Formula & Space group & Functional & Result \\
\hline
V$_{2}$TiO$_{6}$ & Pmn2$_{1}$, #31 & r2SCAN+U & largest atomic moment 0.83 μB; magnetisation 0.26 T; lead of parallel spins over the best other order 2 meV per magnetic atom \\
RhCu$_{2}$O$_{2}$F & P6$_{3}$/mmc, #194 & r2SCAN & largest atomic moment 0.25 μB; magnetisation 0.01 T; size of the spin polarisation at Fermi level 27 %; lead of parallel spins over the best other order 6 meV per magnetic atom \\